Calculated properties

formula, case, functional, remark, result
a free-standing (010) film of 6 cation layers cut from brookite (Pbca) TiO2, "indexed on a 9.2 × 5.4 × 5.1 Å cell, with 5 H2O taken up on each face per 47 Å² cell", r²SCAN+rVV10, not checked against measurements, "interlayer spacing between cation layers 1 and 2 (numbered from the surface, averaged over both faces) 2.729 Å; interlayer spacing between cation layers 2 and 3 (numbered from the surface, averaged over both faces) 2.726 Å; interlayer spacing between cation layers 3 and 4 (numbered from the surface, averaged over both faces) 2.721 Å"
"slab model of the antipolar orthorhombic Pbca HfO2 (210) surface (free-standing, 8 cation layers)", "indices for (a, b, c) = (10.0, 5.2, 5.0) Å, 6 H2O(ads) per 73 Å² on each side", r²SCAN+rVV10, not checked against measurements, "interlayer spacing between cation layers 1 and 2 (numbered from the surface, averaged over both faces) 1.587 Å; interlayer spacing between cation layers 2 and 3 (numbered from the surface, averaged over both faces) 2.027 Å; interlayer spacing between cation layers 3 and 4 (numbered from the surface, averaged over both faces) 1.571 Å; interlayer spacing between cation layers 4 and 5 (numbered from the surface, averaged over both faces) 2.044 Å"
unsupported (110) slab of rutile SnO2 (space group P42/mnm) containing 4 cation layers, "2×1 surface cell of 43 Å², each face with 1 units of 3 O exchanged for 2 N", r²SCAN+rVV10, not checked against measurements, "interlayer spacing between cation layers 1 and 2 (numbered from the surface, averaged over both faces) 3.363 Å; interlayer spacing between cation layers 2 and 3 (numbered from the surface, averaged over both faces) 3.366 Å"
free-standing (-111) slab of monoclinic (P21/c) Hf0.5Zr0.5O2 with 3 cation layers, "alternating Hf and Zr planes, 4 O per surface per 44 Å² cell replaced by 2 F each", r²SCAN+rVV10, not checked against measurements, cation layer 1–2 spacing (numbering from the higher-E_vac side) 3.306 Å; cation layer 2–3 spacing (numbering from the higher-E_vac side) 3.309 Å
free-standing (101) slab of polar orthorhombic (Pca21) ZrO2 with 12 cation layers, "without surface passivation, polar axis along [001], surfaces designated by the film's polarization as cut", r²SCAN+rVV10, "not checked against measurements; the film left that phase as it relaxed, and what it became depends on the search", "distance between cation planes 1 and 2, counting from the positively polarised side 1.332 Å; distance between cation planes 3 and 4, counting from the positively polarised side 1.527 Å; distance between cation planes 4 and 5, counting from the positively polarised side 2.088 Å; distance between cation planes 5 and 6, counting from the positively polarised side 1.581 Å; distance between cation planes 6 and 7, counting from the positively polarised side 2.066 Å"